[ωB97X-D3(BJ)] gas-phase formation of InH2F and HF from InHF2 and H2 by protonolysis: length of the reacting In–F bond in the first reactant = 1.94 Å, In–F Mayer bond order in the first reactant (reacting bond) = 0.86, Hirshfeld atomic charge on indium in reactant 1 = 0.80 e, H–H distance of the second reactant's reacting bond = 0.76 Å, second-reactant H–H Mayer bond order for the bond that reacts = 1.00
[r2SCAN-D4//ωB97X-D3(BJ)] gaseous BMe2(hfac), name: (hexafluoroacetylacetonato)dimethylborane (remark: not checked against measurements): first vertical ionization energy = 9.40 eV, adiabatic ionisation energy = 8.74 eV, electron affinity (vertical) = 1.76 eV, adiabatic electron affinity = 2.35 eV, vertical detachment energy of the anion = 2.70 eV
[PBEsol (partly with r2SCAN force constants) + T-matrix and Boltzmann transport] wurtzite ZnO (P63mc), Sr on Zn's site, neutral, averaged over directions (remark: the same calculation in r2SCAN missed its lab check): defect concentration giving ΔκL/κL,0 = −10% at 300 K = 9.9e+18 per cm³, defect concentration giving ΔκL/κL,0 = −50% at 300 K = 2.4e+20 per cm³
[r²SCAN] diamond cubic elemental silicon (Fd-3m), F at an interstitial site next to Sb on a lattice site, net spin moment: 0 μB for charge +2, 1 μB for charge +1 (remark: one charge is never the lowest (negative U); the pair isn't bound at some charges; from an extrapolated curve; such values missed their lab check): Franck–Condon energy EFC in final charge state +1, from the ground-state geometry of initial charge state +2 = 0.04 eV, Huang–Rhys S of the final charge state +1 after a vertical transition at the geometry of charge state +2 = 3.0